Calculated properties

Ag3PSe4 [P-43m]
functional: PET-MAD-S 1.6 (machine-learned potential)
lowest optical phonon at the zone centre (negative if imaginary): 24.14 cm⁻¹

W4Fe [I4/m]
functional: MACE-MPA-0 (machine-learned potential)
remark: without LO-TO splitting
top optical phonon: 207 cm⁻¹